Compound; Space group; System; Theory; Remark; Result
unimolecular decomposition C4H2⁻ → CH + CHCC⁻ in vacuum; -; parent molecule: butadiyne; ωB97M-V//ωB97X-D3(BJ); "not checked against measurements; a ground state's spin is unsure; the ion is at best metastable"; E_diss at 0 K 6.43 eV
monoclinic zirconium dioxide; -; Mg substitutional on Zr, minimum-energy configuration at every charge state; DD-r2SCAN; not checked against measurements; "(0/-2) transition level above the valence band 1.68 eV; pressure dependence of the (0/-2) level above E_V, d(E_T − E_V)/dP 6 meV/GPa; d[E_C − ε(0/-2)]/dP -4 meV/GPa"
SiCO glass without hydrogen (carbon content 9 at.%, represented by Si42C10O64); -; reaction Si-C + H2O → Si-OH + H-C of one molecule with one Si-C bond, at one 1.94 Å Si–C bond selected for a low transition-state energy, attacked Si coordinated by 3 O and 1 C, leaving C by 4 Si at 106°, 110° and 114° to that bond; rev-vdW-DF2 on r2SCAN+rVV10 geometries; "the same calculation in r2SCAN+rVV10 missed its lab check on reaction energies; the glass is a bond-switching model"; energy change on reaction, starting from the free gas and the gas-free glass (negative when favoured) -1.02 eV
gas-phase dissociation tBuCl → CH3CClCH3 + CH3; -; parent molecule: tert-butyl chloride; B2GP-PLYP-D3(BJ)//ωB97X-D3(BJ); not checked against measurements; bond dissociation energy D_0 3.58 eV
AlH2F adsorbed on Rh(111); -; -; r2SCAN+rVV10//rev-vdW-DF2; "the same calculation in rev-vdW-DF2 missed its lab check on binding energies; a bond is so stretched that an adsorbate may be little more than its pieces; the slab's lower magnetic state isn't used"; "ΔG_ads (harmonic approximation, 200 °C, 10 Pa) -2.90 eV; ΔG_ads (harmonic approximation, 300 °C, 10 Pa) -2.66 eV; ΔG_ads (harmonic approximation, 400 °C, 10 Pa) -2.42 eV"
Al5Mo; R-3c, No. 167; Mo vacancy; LAK + defect scattering theory; not checked against measurements; direction-averaged residual resistivity per atomic percent in the dilute limit 89.4 μΩ cm per at.%
diamond-cubic germanium; Fd-3m, No. 227; interstitial Mg, q = +2, defect density 1×10²⁰ cm⁻³, RTA at 300 K, without phonon-carrier scattering; PBEsol (partly with r2SCAN force constants) + T-matrix and Boltzmann transport; "the same calculation in r2SCAN missed its lab check on dopants that give free carriers; the host's gap nearly or wholly closes in this functional"; "frequency at which the cumulative κ_L reaches 50% of its total 1.1 THz; phonon mean free path at 50% cumulative thermal conductivity 710 nm"
amorphous ZrO2 on an amorphous Al2O3 substrate; -; "Zr atom (bonded to 7 O at 2.04 to 2.31 Å; 2.9 Å from the defect's centre; 3.1 Å into the amorphous ZrO2 from the interface) at an O vacancy (charge +1; spin moment 1 μB; 1.7 Å into the amorphous ZrO2 from the interface) in a stack"; r2SCAN ΔSCF on HSE06 geometries; "atoms' shifts narrowly missed their lab check; one small model of the interface; the mean of any spin-split line; includes a wider rearrangement of the stack; the carrier is trapped on other atoms nearby; includes a move of the unpaired electrons, which photoemission may not show"; Zr 3d binding energy shift with respect to the same atom without the defect -0.58 eV
SiOCH, modeled as methylated amorphous SiO2 with 2.8 Si-CH3 and 1.4 OH per nm²; -; WCl5 adsorbed, A = 1.45 nm² per cell; HSE06-D3(BJ)//r2SCAN+rVV10; "not checked against measurements; one patch of a glass that a learned potential made; the slab may have a lower form"; ΔE_ads for the molecularly adsorbed state (negative = stable) -1.03 eV
N on O's site in amorphous In-Ga oxide (In:Ga = 2:1); -; at an O site originally bonded to Ga at 1.87 Å, Ga at 1.89 Å, In at 2.41 Å, In at 2.47 Å; DFT (r2SCAN); "a learned potential made the glass; not checked against measurements, and a related check on crystals missed; one site in one model"; (+1/-1) transition level above the valence band 0.22 eV
homogeneous gas reaction in which Pt(CH2CHCH2)2 oxidatively adds NH3 to afford PtH(CH2CHCH2)2(NH2); -; -; ωB97X-D3(BJ); -; "Δ_rS(298 K, 1 bar) -145.9 J/(mol K); zero-point energy correction to the reaction enthalpy 5.7 kJ mol⁻¹"
the gas-phase dissociation AlHEt2⁺ → AlEt2 + H⁺; -; -; ωB97M-V//ωB97X-D3(BJ); not checked against measurements; E_diss at 0 K 8.62 eV
gaseous Sn(NEtMe)3; -; name: tris(ethylmethylamido)tin; r2SCAN-D4//ωB97X-D3(BJ); not checked against measurements; "vertical ionization energy 6.20 eV; vertical electron affinity EA_v 1.25 eV; adiabatic electron affinity (AEA) 2.13 eV; vertical detachment energy of the anion 2.33 eV"
amorphous In-Ga-Zn-O (In:Ga:Zn = 2:1:1); -; "O atom (bonded to 1 In and 2 Ga; 3.56 Å from the defect) at an O vacancy (charge 0; the missing O was bonded to 3 In and 1 Ga; nearest metals In at 1.5 Å, In at 1.9 Å, Ga at 2.4 Å, In at 2.8 Å and Zn at 3.2 Å)"; DFT (r2SCAN); "such values missed their lab check; a learned potential made the glass; includes a lasting rearrangement of the glass"; "C_Q(¹⁷O) 3.66 MHz; electric-field-gradient (EFG) asymmetry η 0.44"
gaseous InHI2; -; name: hydridodiiodoindium; B2GP-PLYP-D3(BJ)//ωB97X-D3(BJ); not checked against measurements; "vertical ionization energy 9.41 eV; IP_ad 9.01 eV; adiabatic electron affinity (AEA) 1.80 eV"
perovskite SrTiO3:Ba (3 Ba_Sr per 4 f.u.); -; lowest arrangement found, (001) film clamped to the lattice of SrRuO3, space group P4mm, pseudocubic axes a ≤ b, single domain at 0 K and fixed strain; r2SCAN+rVV10 with its own Born charges and ε∞; "this method missed its lab check; for one orientation of the dopants; the cell is polar, so this may be a frozen ferroelectric's response; omits the quantum motion that keeps real SrTiO3 non-polar"; "static ε_r (E ∥ a) 214; static dielectric tensor component ε_bb 214; total (ionic + electronic) dielectric constant in the c direction 25.5"
amorphous In-Ga-Zn-O (In:Ga:Zn = 5:1:3); -; "O atom (bonded to 3 In; 3.38 Å from the defect) at an O vacancy (charge 0; the missing O was bonded to 2 In, 1 Ga and 1 Zn; nearest metals In at 1.6 Å, In at 2.0 Å, Zn at 2.5 Å, Ga at 2.8 Å and Zn at 3.6 Å)"; DFT (r2SCAN); "not checked against measurements; a learned potential made the glass; with the core hole its sign may differ"; "initial-state ΔBE(O 1s) vs. the O mean in the defect-free film -0.62 eV; O 1s binding energy shift in the initial-state approximation, relative to the same atom without the defect -0.02 eV"
elementary step SiBrCl2* + * → SiBrCl* + Cl* on tetragonal WSi2(112) with Si termination; -; -; rev-vdW-DF2; -; "length of the breaking Cl-Si bond in the transition state 2.58 angstrom; transition-state imaginary-mode wavenumber with immobile slab atoms, sign dropped 20 cm^-1; net Bader charge of the adsorbate at the transition state -0.66 e; ZPE correction to the forward barrier -0.02 eV"
low-density a-InGaZnO4 (ρ = 5.53 g/cm³); -; "9 non-hydroxyl O atoms (those within 4 Å of the defect) at interstitial H (charge +1; as a hydroxyl; nearest metals Zn at 2.4 Å, Zn at 2.5 Å, Zn at 2.7 Å, In at 3.1 Å and Ga at 3.4 Å)"; DFT (r2SCAN); "not checked against measurements; a learned potential made the glass; includes a lasting rearrangement of the glass; without the cell's charged background, about 0.2 eV higher per unit of positive charge"; average initial-state O 1s core-level binding energy shift relative to the same atoms in the defect-free structure 0.04 eV
amorphous In-Ga-Zn-O (In:Ga:Zn = 4:1:1); -; "O atom (bonded to 2 In and 2 Ga; 2.92 Å from the defect) at an O vacancy holding one H (charge -1; as H on metal; the missing O was bonded to 2 In and 2 Ga; nearest metals Ga at 1.8 Å, Ga at 2.2 Å, In at 2.3 Å, In at 2.3 Å and Ga at 3.4 Å)"; DFT (r2SCAN); "such values missed their lab check; a learned potential made the glass; the structure isn't a minimum in HSE06; it may ionize in a larger cell; metals trap two of the electrons, and in HSE06 such forms are almost never as stable as charge +1"; "C_Q(¹⁷O) 4.24 MHz; electric-field-gradient (EFG) asymmetry η 0.45"
gas-phase reaction HN(CH3)2 + SiH(NH2)3 → H2 + Si(NH2)3(N(CH3)2); -; "second reactant: a molecular model of a hydride on nitride; surface modeled: silicon nitride"; ωB97X-D3(BJ); -; "H-H distance (new bond in the first product) 0.76 Å; H-H Mayer bond order (new bond in the first product) 1.00; Si-N distance (new bond, second product) 1.72 angstrom; Mayer bond index for the Si-N bond formed in the second product 1.11; Hirshfeld charge at the Si center of the second product 0.47 e"
diamond cubic Si; Fd-3m; interstitial Cl, in the lowest form on its migration path; hybrid DFT (HSE06); the same calculation in r2SCAN missed its lab check; "ΔV_rel (q = +1, E_F = E_V) 20.5 Å³; relaxation volume in charge state +1 with the Fermi level at the conduction band minimum 17.7 Å³"
hexagonal lanthana; P-3m1, No. 164; Al substitutional on La, total spin moment of 0 μB in the 0 charge state and 1 μB in the -1 charge state; HISS; depends on the cell's size; "ΔQ in the one-dimensional configuration coordinate diagram (0/-1) 2.96 amu^½ Å; largest single-atom relaxation between charge states 0 and -1 0.15 angstrom"
Cu2O(100) with 5.6 bridging OH/nm² (model of native copper oxide); -; reaction O-H* + Ta(NMe2)5 → O-Ta(NMe2)4* + HNMe2 (Ta(NMe2)5 = pentakis(dimethylamido)tantalum), A = 1.43 nm² per cell; HSE06-D3(BJ)//r2SCAN+rVV10; not checked against measurements; "reaction energy from the separated reactants to the adsorbed products -2.08 eV; ΔE, separated reactants → separated products -1.30 eV; overall reaction energy, separated reactants to separated products (annealed surface) -1.94 eV; energy of desorption of the volatile product 0.78 eV"
the gas-phase dissociative ionization e⁻ + RuFCl3 → RuFCl2 + Cl⁺ + 2 e⁻; -; -; B2GP-PLYP-D3(BJ)//ωB97X-D3(BJ); "not checked against measurements; a ground state's spin is unsure; an electronic state is unsure"; minimum energy thermochemically required for the reaction at 0 K 15.36 eV
N on O's site in amorphous In-Ga-Zn oxide (In:Ga:Zn = 2:3:1); -; at an O site originally bonded to Ga at 1.81 Å, Ga at 1.87 Å, In at 2.25 Å; HSE06 (relaxed in HSE06); "a learned potential made the glass; not checked against measurements, and a related check on crystals missed; the RPA puts such levels lower in energy; one site in one model"; (+1/-1) transition level below the conduction band 1.19 eV
a-HfO2 with a surface OH coverage of 6.7 per nm²; -; "reaction [C4H10O3P]H* + MoCl5 → [C4H10O3P]MoCl4* + HCl at a full inhibitor layer of butylphosphonic acid (bound by BuPO3H2 + OH* → PC4H10O3* + H2O; 3.3 per nm²), A = 1.19 nm², P = 10 Pa"; transition-state theory on optB88-vdW//r2SCAN+rVV10; "not checked against measurements; an unconfirmed saddle; one patch of a glass that a learned potential made; with estimated vibrations"; log10(k/s⁻¹) from the adsorbed state at 400 °C 6.7
Sc_Al substitutional defect at the Al3Sc(111)/Ru(0001) coincidence-lattice interface; -; most stable site, one antisite atom per 0.87 nm², matched at 3:13 surface cells, rotated by 16.1°, Ru strained by 2.7% and 2.7%; DFT (r2SCAN); an idealized interface, with no sites tried inside the Ru; "d_min(Sc-Ru) at the antisite atom 2.48 angstrom; d_min(Sc-Al) at the antisite atom 2.78 angstrom; distance from the Sc antisite atom to the nearest other Sc atom 2.98 angstrom; local magnetic moment (Hirshfeld) on the Sc antisite atom 0.00 Bohr magnetons; site volume of the Sc antisite atom by Voronoi analysis 17.7 Å³"
a-GaZnO (Ga:Zn = 2:1); -; "O atom (bonded to 4 Ga; to 2 Ga without the defect; 3.82 Å from the defect) at interstitial H (charge -1; as H on metal; nearest metals Ga at 1.6 Å, Ga at 1.9 Å, Ga at 2.6 Å, Zn at 2.7 Å and Zn at 3.2 Å)"; HSE06 on r2SCAN geometries; "such values missed their lab check; a learned potential made the glass; usually not the lowest form at this charge"; C_Q(¹⁷O) 3.43 MHz
second intermediate in the aqueous cleavage of the Si-O bond of Si(OH)3-OSi(OH)3 (a cluster model of SiO2) by HF with H3O⁺; -; "3 further explicit waters, etchant at 1 mol/L, its parts already together, associative path; at this point: adduct"; B3LYP-D4/C-PCM; -; "d(Si–O) for the bond to the leaving group 1.701 angstrom; Si–F bond distance (new bond) 1.728 angstrom; ∠(new bond, bond to LG) 177 °"
the reaction CH3CH* → CH2CH* + H* on Si-terminated CoSi2(111); -; -; optB88-vdW//rev-vdW-DF2; the same calculation in rev-vdW-DF2 missed its lab check; activation energy (E_a) relative to the adsorbed reactant state 1.16 eV
SiCl4 adsorbed on AlN(0001), with NH2 on three in four of the top Al atoms and NH3 on the rest; -; coverage 1.00 per nm², reacted: split into SiNH2Cl3 (with NH2 from the surface, unbound) and Cl (on Al), 1 Si-Cl bond opened; RPBE-D3//r2SCAN+rVV10; "not checked against measurements; the slab has an unscreened polarization field; other products may be lower"; reactive chemisorption energy, gas-phase reference (negative = exothermic) -1.29 eV